Simulation summary

Q: What does HSE06 give for AlSbO₄ (P2/c)?
A: The calculated band gap is 4.32 eV.

Q: What does r2SCAN+rVV10 give for Ti₆PdAl (Pm3̄) (remark: the magnetic order is undecided)?
A: The largest atomic moment is 0.41 μB, the magnetisation is 0.21 T, the size of the spin polarisation at Fermi level is 40 % and the lead of parallel spins over the best other order is 1 meV per magnetic atom.

Q: What does r2SCAN+rVV10 give for Y₂Se₂S (Cmcm)?
A: The density is 5.00 g/cm³ and the cohesive energy is 5.71 eV/atom.

Q: What does r2SCAN+rVV10 give for ScBC (P6₃/mmc)?
A: The volume is 8.9 Å³/atom.

Task: estimate the HSE06 result for RhSbSe (P2₁3).
Answer: calculated band gap 1.21 eV

Q: What does r2SCAN give for Sr₂AuH₂I (P4mm)?
A: The density is 5.92 g/cm³ and the cohesive energy is 3.12 eV/atom.

Q: What does PBEsol give for NaCa2 (I4/mmm)?
A: The volume is 38.9 Å³/atom.

Q: What does r2SCAN give for Hf2ZrHgB4 (P-6m2)?
A: The volume is 12.9 Å³/atom.